DFT results

LAK on r2SCAN geometries predicts that an O atom (bonded to 3 In and 1 Zn; 2.92 Å from the defect) at interstitial H (charge +1; as a hydroxyl; nearest metals Zn at 2.4 Å, Zn at 2.5 Å, Zn at 2.6 Å, Ga at 2.6 Å and In at 2.6 Å) in InGaZnO4 (amorphous, quench rate = 270 K/ps) (remark: such values missed their lab check; a learned potential made the glass) has a C_Q(¹⁷O) of 2.50 MHz.